hexagonal yttrium indium oxide [No. 185], F-on-O substitution, 6c (0.31, 0, 0.1) by HSE06 => charge-state transition level (+/0) referenced to the VBM 3.56 eV, charge-state transition level (+/0) under the CBM 0.03 eV